Computed values

1. ordered Cs<sub>0.5</sub>K<sub>1.5</sub>Te in P-4m2, no. 115: DFT (PBEsol) ε<sub>s</sub> 6.5
2. BaSrZnAsSb in Pm, no. 6: DFT-LDA cell volume per atom 30.8 Å3/atom